gas-phase formation of SiCl₂(CH₃)₂ and Al(CH₃)Cl₂ from SiCl(CH₃)₃ and AlCl₃ via ligand exchange by PW6B95-D3(BJ)//ωB97X-D3(BJ) (remark: not checked against measurements) => Δ‡H at 298 K (singlet PES, referenced to separated reactants) 116.1 kJ mol⁻¹
gas-phase reaction [La(SiH3)3]2 → 2 La(SiH3)3 by a collision-limit estimate on PBE0-D3(BJ) (remark: not checked against measurements; a species has a lower, rearranged form) => log10 of the upper-bound first-order rate constant (s⁻¹) in the high-pressure limit at 200 °C -17.4, log10 of the upper-bound first-order rate constant (s⁻¹) in the high-pressure limit at 300 °C -10.2, log10 of the upper-bound first-order rate constant (s⁻¹) in the high-pressure limit at 400 °C -5.1
a free-standing (111) film of 5 cation layers cut from polar orthorhombic (Pca21) ZrO2, polar axis c, with 3 HCl taken up on each face per 46 Å² cell by r2SCAN+rVV10 (remark: not checked against measurements; it may have no barrier to the lower form; only metastable) => cation sublattice layer spacing L1–L2 (L1 at the positive face of the polarization P) 2.961 Å, cation sublattice layer spacing L2–L3 (L1 at the positive face of the polarization P) 2.992 Å, cation sublattice layer spacing L3–L4 (L1 at the positive face of the polarization P) 2.990 Å, cation sublattice layer spacing L4–L5 (L1 at the positive face of the polarization P) 3.037 Å
single N atom on freestanding pristine hexagonal 2L-SiO₂, at its deepest site by RPBE-D3(0) on r2SCAN+rVV10 geometries (remark: a lower state that displaces an atom of the sheet isn't counted) => total spin magnetic moment 3 μ_B
gaseous OsF3, name: osmium trifluoride by ωB97X-D3(BJ) => Hirshfeld charge on Os 0.58 e, minimum Hirshfeld charge on a single F atom -0.20 e, highest net charge on an individual fluorine atom from Hirshfeld population analysis -0.19 e, Hirshfeld spin population on the Os atom 2.49, lowest integrated spin density on a single F atom (Hirshfeld partitioning) 0.14, highest Hirshfeld-partitioned spin population at a single F center 0.19
diamond cubic Si [Fd3̄m], substitutional carbon impurity paired with an interstitial cobalt atom, charge 0, spin 1/2, about C2v symmetry, nucleus: Si with 4 Si at 2.36 to 2.44 Å, 4.7 Å from the atom with the most spin, mean of 2 alike by r2SCAN on HSE06 geometries (remark: the isotropic part lacks core polarization) => A_iso(²⁹Si) 8.97 MHz, ²⁹Si anisotropic HFCC A_aniso (A∥ = A_iso + 2A_aniso) -0.04 MHz
amorphous In-Ga-Zn oxide (In:Ga:Zn = 2:2:1), O atom (bonded to 2 In, 1 Ga and 1 Zn at 1.87 to 2.33 Å), defect-free, quenched sample 4 by HSE06 on r2SCAN geometries (remark: such values missed their lab check; a learned potential made the glass) => C_Q(¹⁷O) -2.64 MHz
gaseous SiBr(NMe2), name: bromo(dimethylamido)silicon by ωB97M-V//ωB97X-D3(BJ) => Si 3p weight in the excess-electron MO of the relaxed anion 90 %, Br 4p weight in the excess-electron MO of the relaxed anion 6 %, RMS orbital radius of the additional electron in the relaxed negative ion 2.0 Å
tetragonal ZrO₂ (P42/nmc) whose O sites are 6.25% vacant, uncompensated, supercell of Zr₃₂O₆₀, σ_ij = 0 for all components by r2SCAN (remark: the same calculation in r2SCAN+rVV10 missed its lab check) => tr(ε^S)/3 (static, relative) 48.5, smallest principal component of the clamped static dielectric tensor 19.1, intermediate principal value of the clamped static dielectric tensor 62.8, greatest principal value of the static relative permittivity tensor at zero strain change 63.6
single Fe atom on freestanding 1T-ZrS₂ monolayer with one S vacancy in the top S layer by RPBE on r2SCAN+rVV10 geometries (remark: not checked against measurements) => permeation barrier through the sheet from the upper side, relative to the adsorption site where the atom lands 1.31 eV, ΔE‡ for upward passage through the sheet, relative to the landing site on the lower face 2.18 eV
a-InGaZnO (In:Ga:Zn = 1:3:2), 11 O atoms (those within 4 Å of the defect) at an O vacancy (charge +2; the missing O was bonded to 3 Ga; nearest metals Ga at 2.3 Å, Ga at 2.6 Å, Ga at 2.8 Å, Ga at 2.8 Å and Zn at 2.9 Å) by r2SCAN (remark: not checked against measurements; a learned potential made the glass; without the cell's charged background, about 0.2 eV higher per unit of positive charge) => mean initial-state chemical shift in O 1s binding energy with respect to the same sites in the defect-free host 0.13 eV
(332)[11̄0] symmetric tilt grain boundary in C11b WSi₂ by PBEsol + Landauer transport (remark: the same calculation in r2SCAN missed its lab check on pure metals' clean boundaries; sensitive to the cell, as the crystal has few channels) => area-specific resistance 28.6 fΩ m², average reflection probability R 80.4 %, G/A (Landauer) 0.02813 ×10¹⁵ S/m²
gas-phase reaction Ge(tfac)2 → Ge(tfac) + tfac, tfac: trifluoroacetylacetonato by PBE0-D3(BJ) => shortest Ge-O separation between the reactant's central atom and its leaving ligand 1.953 Å, longest Ge-O(leaving ligand) distance in the reactant geometry 2.190 Å, Wiberg-Mayer bond order to the leaving group (total) 0.90, net Bader charge on the leaving group in the reactant -0.71 e, non-ZPE-corrected dissociation energy to fragments in their unrelaxed geometries 424 kJ mol⁻¹
dried amorphous SiO2, with strained, exposed Si and 1.4 free OH per nm², reaction SiMe3(NMe2) → SiMe3* + NMe2* (opening one of the surface's Si-O bonds; SiMe3(NMe2) = (dimethylamino)trimethylsilane), 1.45 nm² cell, gas at 10 Pa by transition-state theory on r2SCAN+rVV10 (remark: this method missed its lab check on sticking probabilities; a lower path may exist; an unconfirmed saddle; one patch of a glass that a learned potential made; the slab has a lower form; with estimated vibrations) => Arrhenius activation energy at 250 °C, relative to the adsorbed state 0.91 eV, log10 A (s⁻¹), reaction from the adsorbed state, 250 °C 14.8, log10 of the forward rate constant from the adsorbed state (s⁻¹) at 250 °C 6.0, log10 k_r (reverse reaction, k_r in s⁻¹) at 250 °C -13.0, log10 of the reaction probability per impingement at T = 250 °C 0.0
solid Ba(C9H23N3)(C2H12B2N)2 (C9H23N3 has SMILES CN(C)CCN(C)CCN(C)C, C2H12B2N has SMILES [BH3-][N+]([BH3-])(C)C), 4 formula units per primitive cell of the P21/c molecular crystal by rev-vdW-DF2 => d_avg(Ba–N) 2.921 Å, d_avg(Ba–B) 3.178 Å, nearest B–H distance between neighboring molecules 2.76 Å, closest intermolecular H···H contact 2.13 Å, nearest C–B distance between neighboring molecules 3.61 Å
organosilicate glass (SiCOH) with two methyl groups to three Si (modelled as Si27C18O45H54), reaction Si-O + H2 → Si-H + H-O of one molecule with one Si-O bond, at one 1.63 Å bond picked for a low transition state, with the attacked Si bonded to 3 O and 1 C, and the leaving O to 2 Si at an angle of 134° to the bond, in the product by r2SCAN+rVV10 (remark: the glass is a bond-switching model) => leaving-group distance d(Si–O_lg) at the attacked Si 3.17 Å, Si–H distance (attacked atom to the molecule's attacking atom) 1.47 Å, d(H_attacking–H_transferred) 2.95 Å, distance d(O–H) between the leaving and transferred atoms 0.97 Å